When an Au-for-Al substitution in InAl3P4 [P-43m] (an ordered alloy) is calculated with HSE06, the dNN(Au–P) at q = -2 is 2.45 angstrom and the off-center distance of the Au dopant, charge state -2 is 0.01 angstrom.